Crystal, Case, Functional, Remark, Result
amorphous In-Ga-Zn oxide (In:Ga:Zn = 2:3:1), "In atom (neighbours O at 2.09, 2.12, 2.13, 2.21 and 2.48 Å; nearest metal Zn at 3.19 Å; 2.52 Å from the defect) at interstitial H (charge 0; as H on metal; nearest metals Zn at 1.8 Å, Ga at 2.2 Å, In at 2.5 Å, Ga at 3.2 Å and Ga at 3.4 Å)", DFT (r2SCAN), a learned potential made the glass; the structure isn't a minimum in HSE06; this method's Ga and In couplings were 30 to 70% too small in two measured radicals; the isotropic part lacks core polarization; this form is never the stable one in HSE06, ¹¹⁵In hyperfine tensor average (Axx + Ayy + Azz)/3 -113 MHz; ¹¹⁵In hyperfine interaction along the principal axis of weakest coupling -110 MHz; intermediate-magnitude principal value of the ¹¹⁵In hyperfine tensor -112 MHz; largest-magnitude principal value of the ¹¹⁵In hyperfine tensor -116 MHz
RuCl(CO)3* on mixed Ru/Si-terminated RuSi(110) (CsCl structure), -, rev-vdW-DF2, "this method missed its lab check; some starts fell apart, so it may be short-lived", "ΔEf (vs. Ru(s), CH4(g), H2O(g), HCl(g), H2(g)) 3.49 eV"
gas-phase reaction CdBr → Cd + Br, -, a collision-limit estimate on r2SCAN-D4//PBE0-D3(BJ), not checked against measurements, log10 of the upper limit to the high-pressure-limit rate constant (s⁻¹) at 200 °C -4.8; log10 of the upper limit to the high-pressure-limit rate constant (s⁻¹) at 300 °C -1.6; log10 of the upper limit to the high-pressure-limit rate constant (s⁻¹) at 400 °C 0.7
a shorted capacitor of polar (Pca21) Hf0.5Zr0.5O2 (001) between W(110) electrodes, "8 cation planes thick, ordered alloy, bcc W strained to fit the film, abrupt single-domain model, polarization counted from cubic fluorite, with 1/2 O added for each outermost cation at its top interface, polarized away from the top interface, planes counted from the interface that the polarization points away from", r2SCAN+rVV10, not checked against measurements, electronic density of states D(EF) in cation layer 1 0.057 per eV per cation; electronic density of states D(EF) in cation layer 2 0.0027 per eV per cation; electronic density of states D(EF) in cation layer 3 0.00018 per eV per cation; electronic density of states D(EF) in cation layer 4 1.4e-05 per eV per cation; electronic density of states D(EF) in cation layer 5 4.9e-05 per eV per cation; electronic density of states D(EF) in cation layer 6 0.00054 per eV per cation